Calculated properties

Au3Cu7 in C2/m, uniaxial [100] strain of +2.4% / DFT (r2SCAN) / average volume per atom 13.4 Å^3/atom
CaMn2O5 in Pmmn, uniaxial [001] strain of +2% / SevenNet-0 (machine-learned potential) / average volume per atom 11.0 Å^3/atom
PbO in P63mc / DFT (LDA) / bulk modulus 37 GPa; vs measured: PbO (phase not stated): bulk modulus = 23.1 GPa
ordered Mg0.25Cd0.25Zn0.25Hg0.25S in Pmm2 / DFT (PBEsol) (remark: without LO-TO splitting) / highest optical phonon frequency at Γ 364 cm⁻¹